First-principles data

- baddeleyite-type HfO2, Nb–Zr defect pair (Nb_Hf–Zr_Hf), charge 0, spin 1/2, about C1 symmetry, nucleus: Hf with 7 O at 2.04 to 2.24 Å, 3.41 Å from the atom with the most spin: DD-PBE0 on HSE06 geometries Voronoi atomic spin population ρ 0.006 electrons
- the gas-phase dissociation ScH(OiPr)2 → ScH(OiPr) + OiPr: ωB97M-V//ωB97X-D3(BJ) (remark: not checked against measurements) energy required to break the bond at T = 0 K 5.08 eV
- α-Al2O3, C–Ca defect pair (C_Al–Ca_Al), charge +1, spin 1/2, about C1 symmetry, nucleus: O with 2 Al at 1.80 to 1.83 Å and 1 Ca at 2.08 Å, with the most spin: r²SCAN on HSE06 geometries (remark: a lower, rearranged state exists) ¹⁷O quadrupole coupling constant -10.9 MHz, Voronoi atomic spin population ρ 0.611 electrons
- a-Ga-Zn-O (cation ratio Ga:Zn = 2:1), Zn atom (with a share of the trapped electrons; neighbours O at 1.99, 2.03 and 2.10 Å; nearest metal Ga at 2.46 Å; 1.85 Å from the defect) at an O vacancy with one H 2.2 Å away (charge -1; as H on metal; the missing O was bonded to 2 Ga and 1 Zn; the metals nearest to the vacant site are Ga at 1.2 Å, Zn at 1.9 Å, Ga at 2.4 Å, Ga at 2.7 Å and Zn at 3.1 Å): r2SCAN (remark: such values missed their lab check; a learned potential made the glass; metals trap two of the electrons) ⁶⁷Zn quadrupole coupling C_Q (eQV_zz/h) 19.7 MHz, asymmetry parameter of the nuclear quadrupole interaction 0.20
- cubic TiC (Fm-3m), Be diffusion via vacancies, on the C sublattice, in a pair with one C vacancy: PBEsol on r²SCAN geometries (remark: not checked against measurements; activation energies built on it missed their lab check) activation energy for migration in three dimensions 2.14 eV, energy of the highest solute–vacancy exchange transition state above the lowest-energy solute–vacancy pair 1.00 eV
- V_O–2H complex near the Al2O3/GaN(0001) interface, 4.8 Å into amorphous Al2O3 from interface 1 (Ga face, (0001), of GaN): r2SCAN (remark: one site in one model; not checked against measurements) binding energy (positive if bound) relative to 2 separate atoms of interstitial H 5.1 Å into the amorphous Al2O3 (Fermi level at the CBM of GaN) 0.70 eV
- ordered Hf0.5Zr0.5O2 (Pc), Si–Ta defect pair (Si_Hf–Ta_Hf), polar orthorhombic phase, Hf and Zr in alternate (001) planes, charge +1, atom: O with 1 Si at 1.70 Å, 2 Zr at 2.20 to 2.39 Å and 1 Hf at 2.79 Å, 1.7 Å from the defect: PBEsol ΔSCF on r²SCAN geometries (remark: such values missed their lab check) O 1s core-level shift relative to the same site in the perfect crystal 0.44 eV, O 1s binding energy minus its site-averaged value in the defect-free lattice 0.67 eV
- GaAs, Ga–N defect pair (Ga_As–N_As), charge +1, spin 1/2, about C1 symmetry, nucleus: N with 4 Ga at 2.03 to 2.07 Å, part of the defect, 3.99 Å from the atom with the most spin: PBEsol on HSE06 geometries isotropic ¹⁴N hfcc -0.23 MHz, dipolar hyperfine coupling T of ¹⁴N (A∥ = A_iso + 2T) 0.35 MHz, ¹⁴N NQCC -0.22 MHz, Voronoi atomic spin population ρ 0.004 electrons
- amorphous InGaZnO4 (cooled at 270 K/ps), O atom (bonded to 1 In, 1 Ga and 1 Zn; 3.67 Å from the defect) at interstitial H (charge +1; as a hydroxyl; nearest metals Zn at 2.3 Å, Zn at 2.5 Å, Ga at 2.7 Å, Ga at 3.0 Å and In at 3.0 Å): r2SCAN (remark: such values missed their lab check; a learned potential made the glass) oxygen-17 quadrupolar coupling C_Q 5.31 MHz, asymmetry parameter of the nuclear quadrupole interaction 0.35
- a single Ta adatom on Cu(100) under 3% of biaxial compression: transition-state theory on PBEsol with r²SCAN+rVV10's prefactor (remark: not checked against measurements; functionals disagree on its spin) jump rate per path along the easiest diffusion direction at 25 °C 0.21 s⁻¹, jump rate per path along the easiest diffusion direction at 100 °C 91 s⁻¹, jump rate per path along the easiest diffusion direction at 250 °C 91000 s⁻¹, jump rate per path along the easiest diffusion direction at 400 °C 4.2e+06 s⁻¹
- beta-Ga2O3, Sn–Zn defect pair (Sn_Ga–Zn_Ga), charge 0, on the Ga site with 6 O at 1.94 to 2.07 Å, atom: Zn with 6 O at 1.99 to 2.27 Å, part of the defect: r2SCAN Zn Bader charge q (ground state) 1.39 e
- bixbyite In2O3 (Ia-3), C on O's site next to Ga on In's site, charge +3, spin 1/2, on the In site with 6 O at a mean 2.19 Å, about C1 symmetry, nucleus: Ga with 3 O at 1.85 to 1.86 Å and 1 C at 1.91 Å, part of the defect, 3.31 Å from the atom with the most spin: DD-PBE0 on HSE06 geometries (remark: probably depends on the cell's size) nuclear quadrupole coupling constant (NQCC) of gallium-69 37.9 MHz, Voronoi atomic spin population ρ 0.031 electrons
- reaction HF* → F* + H* on Si-terminated PtSi(011) (axes b < a < c) precovered with 5.7 F per nm², 1.58 nm² surface supercell: RPBE//rev-vdW-DF2 (remark: the surface itself rearranges; the layer rearranges into a lower form than its reference; an adsorbed state may be short-lived; counts from the reactant's rearranged layer; the top may be too high, as its layer is in a higher form than the reactant's) reverse activation barrier from the separately adsorbed products 1.61 eV
- a-In-Ga-O (cation ratio In:Ga = 1:2), O atom (bonded to 3 In and 1 Ga; to 2 In and 1 Ga without the defect; 2.83 Å from the defect) at interstitial H (charge -1; as H on metal; nearest metals In at 1.8 Å, In at 1.9 Å, Ga at 2.6 Å, Ga at 3.0 Å and Ga at 3.1 Å): r2SCAN (remark: such values missed their lab check; a learned potential made the glass; usually not the lowest form at this charge; includes a lasting rearrangement of the glass) oxygen-17 quadrupolar coupling C_Q 3.05 MHz, asymmetry parameter of the nuclear quadrupole interaction 0.42
- elementary step RhCl3* → RhCl2* + Cl* on Si-covered Rh(111) with 9.9 preadsorbed Si atoms per nm², 1.01 nm² surface supercell: harmonic transition-state theory on optB88-vdW//rev-vdW-DF2 (remark: the same calculation in rev-vdW-DF2 missed its lab check on clean surfaces' barriers; a bond is so stretched that an adsorbate may be little more than its pieces; it may split as it lands; may be too fast, as any rise to the separated fragments isn't counted) lg(k_fwd/s⁻¹) at 200 °C 9.8, lg(k_fwd/s⁻¹) at 300 °C 10.3, lg(k_fwd/s⁻¹) at 400 °C 10.6
- TS1 for aqueous OH⁻/N(CH3)4⁺ cleavage of the Si-N bond in the silicon nitride cluster Si(OH)3-NHSi(OH)3, 3 further explicit waters, etchant at 1 mol/L, its parts already together, associative path; at this point: Si-O forms and H transfer: ωB97M-V/SMD//B3LYP-D4 WBI(Si–N_leaving) 0.74, IAO charge on the central Si atom 1.82 e, IAO charge on the leaving N -1.21 e, Si-O Wiberg bond order (forming bond) 0.39
- gas-phase ligand-exchange reaction SnCl2 + SiH2Cl2 → SnHCl + SiHCl3: transition-state theory with Eckart tunneling on r²SCAN-D4//ωB97X-D3(BJ) (remark: not checked against measurements) log10 of the bimolecular rate constant in cm³/(molecule·s) at 100 °C (high-pressure limit) -22.1, log10 of the bimolecular rate constant in cm³/(molecule·s) at 200 °C (high-pressure limit) -20.6, log10 of the bimolecular rate constant in cm³/(molecule·s) at 300 °C (high-pressure limit) -19.6, log10 of the bimolecular rate constant in cm³/(molecule·s) at 400 °C (high-pressure limit) -18.9
- TaCl5* dissociation into TaCl4* and Cl* on Al-terminated Al3Ta(110) with 17.2 preadsorbed H atoms per nm², 1.4 nm² surface supercell: harmonic transition-state theory on rev-vdW-DF2 (remark: this method missed its lab check on clean surfaces' barriers; the surface itself rearranges; the search may have missed a lower arrangement of the layer; may include a further rebuilding of the surface; any barrier to entering the layer is left out; may be too fast, as any rise to the separated fragments isn't counted) log10(reaction probability per collision from the gas) at 300 °C, site blocking by the layer ignored 0.0
- rock salt Zn0.67Mg0.33O with S on 4.17% of the anion sites, stress-free, one quasi-random Zn32Mg16O46S2 cell: PBEsol (remark: the same calculation in r2SCAN+rVV10 missed its lab check) relative energy with respect to the wurtzite phase 111.4 meV per formula unit
- HfCp(NMe2)3 on bare Pd(111), 0.95 intact molecules per nm²: rev-vdW-DF2 length of the shortest adsorbate-to-surface N-Pd bond 2.19 angstrom
- reaction SiH2I2* → SiH2I* + I* on Si-terminated NbSi2(10-12) precovered with 3.9 N(CH3)2 per nm², 1.53 nm² surface supercell: harmonic transition-state theory on optB88-vdW//rev-vdW-DF2 (remark: the same calculation in rev-vdW-DF2 missed its lab check on clean surfaces' barriers; the layer rearranges into a higher form than its reference, and a lower one may exist; only an estimate, as no saddle converged) base-10 logarithm of the per-site reverse rate constant in s⁻¹ at 300 °C and unit coverages -1.9
- Mn adatom on a free-standing 1H-MoSe2 monolayer with two neighbouring V_Se2 column vacancies, top and bottom Se missing in each: r²SCAN+rVV10 (remark: not checked against measurements; the path didn't fully converge; assumes that the spin changes freely; leaving the opening costs more) out-of-plane migration barrier through the layer, starting at the deepest site 0.65 eV
- orthorhombic MoN (Pnma), Ar at a vacancy trap on the Mo sublattice, Ar coordinated by 6 N and 8 Mo: r2SCAN (remark: rough, from a coarse k-mesh) relaxation volume 9.0 Å³
- a-In-Ga-O (cation ratio In:Ga = 1:5), O atom (bonded to 3 Ga; to 1 In and 2 Ga without the defect; 3.96 Å from the defect) at an O vacancy (charge +2; the missing O was bonded to 3 Ga; nearest metals Ga at 2.1 Å, Ga at 2.4 Å, Ga at 3.0 Å, Ga at 3.1 Å and Ga at 3.6 Å): HSE06 on r²SCAN geometries (remark: such values missed their lab check; a learned potential made the glass; includes a lasting rearrangement of the glass) oxygen-17 quadrupolar coupling C_Q 2.81 MHz
- O interstitial defect in the vicinity of the orthorhombic Hf0.5Zr0.5O2(100)/a-SiO2 interface, 0.2 Å into the orthorhombic Hf0.5Zr0.5O2 from interface 1, bonded to 1 Hf + 2 Zr at charge +1, bonded to 1 Hf + 2 Zr at charge -2, Fermi level at the VBM of orthorhombic Hf0.5Zr0.5O2, against O2 molecules: HISS (remark: one site in one model; the defect moves or rebonds away from this site; not checked against measurements) formation energy of the defect with charge q = +1 -1.38 eV, formation energy of the defect with charge q = 0 1.03 eV, formation energy of the defect with charge q = -1 4.40 eV, formation energy of the defect with charge q = -2 6.16 eV
- zircon-type ZrSiO4, Zr vacancy (V_Zr), overall spin moment 1 μB when the defect charge is -1, 0 μB when it is -2: HISS (remark: one charge is never the lowest (negative U); this method missed its lab check) (−/2−) CTL above the VBM 2.14 eV, (−/2−) CTL below the CBM 5.27 eV
- clean (0001) surface of β-Si3N4, C atom (bonded to 3 H and C; C-C 1.53 Å) of intact adsorbed GaEt3, coverage 0.67 × 10¹⁴ cm⁻²: r²SCAN ΔSCF on r²SCAN+rVV10 geometries (remark: its lab check passed, but had no case like this; the surface is metastable, as it has a lower form; partly dissociated, with a bond stretched by over 18%; at best metastable, as a reacted form is lower) C 1s core-level binding energy (CLBE, from the surface's pre-adsorption vacuum level, aligned to one measured peak) 290.71 eV
- the gas-phase ion-pair formation e⁻ + TeH(OtBu) → TeH⁻ + OtBu⁺ (rearranged) + e⁻: CCSD(T)//ωB97X-D3(BJ) (remark: not checked against measurements) thermodynamic energy threshold E_thr at 0 K 6.09 eV
- dissociation of adsorbed AlHCl2 into adsorbed AlHCl and Cl on Co(0001): harmonic transition-state theory on RPBE//rev-vdW-DF2 (remark: the saddle has no imaginary mode on a rigid slab) base-10 logarithm of the per-site reverse rate constant in s⁻¹ at 300 °C and unit coverages 10.9, log10 of the fraction of gas-phase collisions with the surface that lead to reaction at 300 °C -0.2
- gas-phase protolysis MoO2(acac)2 + N2H4 → MoO2(NH2NH)(acac) + Hacac, Hacac: acetylacetone (enol), acac: acetylacetonate: ωB97M-V//ωB97X-D3(BJ) (remark: this method missed its lab check on activation energies; the saddle lies below the separated products) ΔH‡ (298 K, singlet path, vs. separated reactants) 8.9 kJ mol⁻¹
- rutile-phase TiO2(110), bare, recoil ejection of O from the surface, PKA: outermost O, 2 O-Ti bonds to the surface, polar angle 50° from the outward normal, random unblocked azimuth, 1.15 nm² cell, 0 K: HSE06 on r²SCAN geometries (remark: not checked against measurements) energy required to fully detach neutral O without re-optimisation of any atomic positions 8.02 eV
- SrF2(111), reaction Sr(OiPr)2* → Sr vacancy + Sr(OiPr)2(g) at a top Sr atom (originally bonded to 7 F), surface unit cell of 1.29 nm²: ωB97M-V//r²SCAN+rVV10 (remark: not checked against measurements) desorption energy of the volatile etch product 6.91 eV